{"formula": "SnHfF6", "sg": "Fm-3m, #225", "xc": "DFT-PBEsol", "CBM effective mass [m_0]": 0.77}
{"formula": "AuNCO", "sg": "Cmcm, #63", "xc": "rVV10", "CBM effective mass [m_0]": 0.94}
{"formula": "MgGe2S2Se", "sg": "Immm, #71", "xc": "mTASK", "CBM effective mass [m_0]": 0.18}
{"formula": "ordered Hg0.5Zn0.5S", "sg": "Pna21, #33", "xc": "optB88-vdW", "CBM effective mass [m_0]": 0.08}
{"formula": "Al2S2Se", "sg": "Immm", "xc": "DFT-r2SCAN", "CBM effective mass [m_0]": 0.51}
{"formula": "Ba2CdS3", "sg": "Immm, #71", "xc": "GLLB-SC", "CBM effective mass [m_0]": 0.38}
{"formula": "InAl2P2As", "sg": "Imm2, #44", "xc": "SCAN+rVV10", "CBM effective mass [m_0]": 0.33}
{"formula": "KIrS2", "sg": "P63/mmc, #194", "xc": "TPSS", "CBM effective mass [m_0]": 0.43}